First-principles data

Formula  Symmetry  System  Functional  Surface energy [J/m2]
magnesium hafnium titanium oxide (Mg$_{16}$HfTi$_{7}$O$_{32}$)  C2  (001) surface plane  DFT-r2SCAN  1.26
Ca16CoSi7O32  P1  (101) surface  DFT-r2SCAN  1.01